First-principles data

- an isolated pair of neutral K and Cd atoms, lowest electronic state found, relative to the separate atoms: scalar-relativistic Hartree-Fock (remark: not checked against measurements) pair interaction energy at an interatomic distance of 0.25 Å 9524.8 eV, pair interaction energy at an interatomic distance of 0.3 Å 6367.8 eV, pair interaction energy at an interatomic distance of 0.35 Å 4308.9 eV, pair interaction energy at an interatomic distance of 0.4 Å 3021.4 eV, pair interaction energy at an interatomic distance of 0.45 Å 2190.0 eV, pair interaction energy at an interatomic distance of 0.5 Å 1630.8 eV
- indium gallium zinc oxide [P2/m, no. 10], Cr atom occupying a Ga lattice site (CrGa), Ga and Zn ordered in rows, charge +1, spin 1, about Cs symmetry, nucleus: In with 6 O at 2.16 to 2.27 Å, 3.61 Å from the atom with the most spin: PBEsol on HSE06 geometries (remark: the isotropic part lacks core polarization) Fermi contact hyperfine parameter a of ¹¹⁵In 29.9 MHz, ¹¹⁵In dipolar hyperfine coupling T (A∥ = A_iso + 2T) 1.62 MHz
- reaction SiH3N(C(CH3)(NCH3))(CH3)* → Me-amd* + SiH3* on Sc/Si-terminated ScSi(010) (axes c < a < b), Me-amd: N,N'-dimethylacetamidinate: RPBE//rev-vdW-DF2 (remark: not checked against measurements; the program warned about an electronic state) reaction energy for separately adsorbed reactants and products -1.29 eV
- CaRhIn4 [Pmma, no. 51], r2SCAN-relaxed structure, b < c < a: LAK ballistic-limit conductance per cross-sectional area, current crossing the (111) plane 0.293 ×10¹⁵ S/m²